DFT results

[PET-MAD-S 1.6 (machine-learned potential)] AlN (101̄0) surface, 8.1 Å thick: surface energy = 2.36 J/m²
[PBE] Cl₃Sc, Te_Cl in a sheet, on 1 of 24 sublattice sites: computed widest gap near the Fermi level = 1.566 eV, computed gap between filled and empty levels = 0.754 eV
[PBE] rock-salt LaSe (space group Fm-3m), (110) surface, 12.7 Å film: density of states within about 0.2 eV of the Fermi level = 0.444 states/eV per atom
[PET-OMAD-S (machine-learned potential)] B₂InSb₃ (space group Imm2, No. 44): volume = 22.2 Å³ per atom
[r2SCAN] O₆PbSnTi₂ (space group P4mm, No. 99): lattice constant a = 5.414 Å, lattice constant c = 4.537 Å
[PET-OMat-S (machine-learned potential)] MgS₂SeZn₂ (space group I4̄m2, No. 119): energy of formation = -0.97 eV per atom
[r2SCAN] O₇TaY₃ (space group Cmcm, No. 63): energy of formation = -3.75 eV per atom
[LDA] BCV (space group P6̄m2, No. 187): lattice constant a = 2.750 Å, lattice constant c = 3.341 Å, density = 5.597 g/cm³, mean distance to the nearest neighbour = 1.827 Å, shortest distance between two atoms = 1.588 Å